Simulation summary

Calculations on Tl2SiSe3 (P-1) with LDA (remark: doubtful: it includes the strain energy of another functional's geometry) yield a ΔE_f of -0.39 eV atom⁻¹.